Computed values

Calculations on the (100) facet of tetragonal PdRhFe (P4/nmm) (t_film = 4.0 Å) with LDA yield a workfunction of 4.52 eV.
Calculations on a neutral O vacancy (site 1 of 2) in LuSi2NbO8 (I-4) (60-atom cell, from the pure elements) with HSE06 yield a ΔE_f of 5.67 eV.